First-principles data

formula & system & method & remark & result \\
\hline
slab of Si(111) in which every first-layer atom is bonded to one OH & etch step (*Si)3Si(OH) + HBr(g) → (*Si)2SiBr(OH) + *SiH (HBr breaking the Si-Si back bond), 1.15 nm² cell & r²SCAN+rVV10 & its k-points omit Γ, so the gap may be too wide & pre-reaction highest occupied energy level of the slab with respect to vacuum -4.56 eV; E$_{LUMO}$ (slab, before reaction, vs. vacuum) -3.26 eV; highest occupied eigenvalue of the reacted slab, referenced to the vacuum level, with no gas-phase products present -4.94 eV; lowest unoccupied energy level of the slab relative to vacuum after the reaction step and removal of any gaseous product -3.56 eV \\
α-cristobalite SiO2(101) with 4.9 single silanols per nm² & reaction O-As(NMe2)2* + H2O → O-As(NMe2)(OH)* + HNMe2 (co-reactant's ligand exchange; following O-H* + As(NMe2)3 → O-As(NMe2)2* + HNMe2; the grafted As is bonded to one O of the surface), 1.63 nm² cell & r²SCAN+rVV10 & - & E$_{HOMO}$ (slab, vs. vacuum, after reaction, any gas product removed) -5.75 eV; slab LUMO energy relative to vacuum after the reaction step (any gaseous product removed) -1.26 eV; Δμ$_z$ per cell (z outward, surface after the step minus surface before, any gaseous product removed) 0.10 e Å \\
β-Si3N4(10-10) with 4.5 NH2 and 4.5 NH per nm² & etch step (*N)3Si(NH2) + HF(g) → (*N)2SiF(NH2) + *NH (HF breaking the Si-N back bond), 1.32 nm² cell & r²SCAN+rVV10 & - & pre-reaction highest occupied energy level of the slab with respect to vacuum -4.84 eV; E$_{LUMO}$ (slab, before reaction, vs. vacuum) -0.72 eV; Δμ$_z$ per cell (TS − initial surface, z pointing out of the surface) -0.28 e Å \\
bare amorphous Al2O3 & etch step CH3Cl(g) → CH3 (on 1 O) + Cl (on 1 Al), with the surface's O-Al and O-Al formed, and O-Al parted (CH3Cl breaking its C-Cl bond), 1.11 nm² cell & r²SCAN+rVV10 & one patch of a glass that a learned potential made & pre-reaction highest occupied energy level of the slab with respect to vacuum -7.20 eV; E$_{LUMO}$ (slab, before reaction, vs. vacuum) -2.90 eV; Δμ$_z$ per cell (TS − initial surface, z pointing out of the surface) 0.32 e Å \\